Calculations on V5Ni (P2/m, #10) (biaxially strained by +0.5% in the (001) plane) with PBEsol (remark: doubtful: it relaxed to a cell whose proportions differ from the given one's by over 8%) yield a V/N of 12.5 Å^3/atom. With PBEsol, we obtain for Ba2SrLa4O9 (R3, #146) a formation energy of -3.10 eV per atom. With LDA, we obtain for GaGeSb (R-3m) a formation energy of -0.01 eV per atom. Calculations on Sc2S3 (scandium(III) sulfide) (C2/m, #12) with r2SCAN yield a formation energy of -2.21 eV per atom. As measured, Sc2S3 (Fddd) has a formation enthalpy of -1171.5 kJ/mol (298 K).